DFT results

We ran PBE+D3(BJ) on hexagonal AlB$_{5}$N$_{6}$ (space group P$\bar{6}$2m) (at p = 1 GPa) and found that its change in volume is -2.877 %. When trigonal Co$_{2}$NiSi$_{6}$ (space group P$\bar{3}$m1) (at p = 6 GPa) is calculated with DFT (PBEsol), the change in volume is -2.932 %. We ran DFT (PBE) on trigonal Pb$_{3}$SeTe$_{2}$ (space group P$\bar{3}$m1) (at p = 1 GPa) and found that its change in volume is -2.281 %. When tetragonal La$_{2}$ScAlO$_{6}$ (space group P4/mmm) (at p = 3 GPa) is calculated with DFT (PBEsol), the change in volume is -1.544 %.